[LDA] alpha-Sn in Fd-3m, P substituting for Sn, 1 in 32 (remark: doubtful): substitution energy = 0.6 eV
[GGA-PBE] CaC2-type lanthanum carbide: mean density of states in a window of roughly ±0.2 eV centred on EF = 0.334 states/eV per atom, mean Fermi speed = 7.352 10⁵ m/s
[optB88-vdW] RhSn (001) in P2_13, #198, d_slab = 10.3 Å: mean density of states in a window of roughly ±0.2 eV centred on EF = 0.531 states/eV per atom
[LDA] Zn4Te3Se in P-43m, #215 (remark: doubtful: it includes the strain energy of another functional's geometry): E_mix (ref. ZnTe and ZnSe, both F-43m) = 17.14 meV per atom
[HSE] Ge2Ga2Te5 in P-3m1: calculated band gap = 0.0 eV
[GGA-PBEsol] InAl2Sb3 in P3m1, #156: lattice constant a = 4.430 angstrom, c-axis lattice parameter = 21.89 angstrom
[LDA] wurtzite gallium mononitride (10-10) in P6_3mc, #186, d_slab = 11.0 Å: ionisation energy = 5.9 eV; vs observed: GaN (P63mc): ionisation energy = 7.5 eV (p-type; sum of electron affinity and band gap)
[r²SCAN] Cs2AgSbCl6 double perovskite in Fm-3m: formation energy = -1.5 eV/atom
[LDA] Ni3Sn2Sb2 (001) in C2/m, #12, d_slab = 5.0 Å: average nearest-neighbour interatomic distance = 2.534 angstrom, separation of the film's two opposite outermost atomic planes = 3.421 angstrom, shortest interatomic distance = 2.523 angstrom
[LAK] CdZnGa4O8 in F-43m, #216: calculated band gap = 2.9 eV
[PBE+U] cubic strontium titanium oxide in Pm-3m, #221, neutral V_O center, supercell of 40 atoms (remark: doubtful: the moment doesn't fit the electron count, so bands are partly filled on this k-mesh): total spin magnetic moment of the cell = 1.263 μB, maximum spin magnetic moment on a single atom = 0.250 μB
[PBE+D3(BJ)] AsSbSTe2 in R3m, sheet, 3 layers (remark: doubtful): ionisation energy = 4.6 eV
[GGA-PBE] HfW3O8 in Pmmm: mean density of states in a window of roughly ±0.4 eV centred on EF = 0.455 states/eV per atom
[LDA] TiSn3O8 in C222, neutral F interstitial, 36-atom cell, from the pure elements (remark: doubtful: it includes the strain energy of another functional's geometry): E_f = -0.2 eV
[GGA-PBEsol] AgCuIn4 in I422, #97, neutral In_Cu center, supercell of 24 atoms (remark: doubtful): mean density of states in a window of roughly ±0.4 eV centred on EF = 0.374 states/eV per atom
[GGA-PBEsol] WC-type niobium(III) nitride (11-20), d_slab = 5.9 Å: average nearest-neighbour interatomic distance = 2.099 angstrom, separation of the film's two opposite outermost atomic planes = 4.195 angstrom, shortest interatomic distance = 2.039 angstrom
[GGA-PBE] HfZrO4 (hafnium zirconate) in I4_1/a, #88, neutral V_Zr center, supercell of 24 atoms: total spin magnetic moment of the cell = 3.998 μB, maximum spin magnetic moment on a single atom = 0.565 μB
[MACE-MPA-0 (machine-learned potential)] NaGaSSe in P3m1, #156: C44 = 19.07 GPa, Voigt-Reuss-Hill Poisson ratio ν_VRH = 0.315, longitudinal wave velocity of the polycrystalline aggregate = 4.162 km s⁻¹, polycrystalline transverse sound velocity = 2.162 km s⁻¹, Debye temperature ΘD from the average sound velocity = 263.4 K
[SevenNet-l3i5 (machine-learned potential)] MgZnO2 in Pm, #6, Cu_Mg center (site 3 of 3), 1/6 substitution: substitution energy = 4.9 eV
[PET-OMat-S (machine-learned potential)] Ti4PtNi3Si4 in Pm, neutral Ni vacancy (site 1 of 3), 24-atom cell, from the pure elements: E_f = 2.1 eV
[GGA-PBEsol] Ge2STe in Pm, #6, neutral V_S center, supercell of 32 atoms: calculated largest spacing between adjacent energy levels near the Fermi level = 0.214 eV, calculated energy gap between occupied and unoccupied states = 0.000 eV
[GGA-PBEsol] MgNi2O3 (10-10) in P-3m1, #164, d_slab = 7.7 Å (remark: doubtful): WF = 4.9 eV
[PW91] Ge3Si3C2 in R3m: mean density of states in a window of roughly ±0.4 eV centred on EF = 0.125 states/eV per atom
[GGA-PBE] CaTiO2Te (11-20) in P3m1, #156, d_slab = 3.7 Å: ionisation energy = 4.7 eV